Computed values

With ωB97M-V//ωB97X-D3(BJ), we obtain for the GeH2Cl⁻ + Cl dissociation channel of isolated GeH2Cl2⁻ (remark: not checked against measurements) a ΔE_diss(0 K) of 2.72 eV.